Computed values

Calculations on Lu4PbBaO8 (space group Amm2, No. 38) ((001) biaxial strain, ε = +1.5%) with DFT-PBEsol (remark: without LO-TO splitting) yield a highest Γ-point phonon frequency of 557 1/cm. Calculations on GaIn2AlO6 (space group P-6m2, No. 187) (fixed ScIn2GaO6 cell) with PET-OMat-S (machine-learned potential) (remark: without LO-TO splitting) yield a highest Γ-point phonon frequency of 616 1/cm.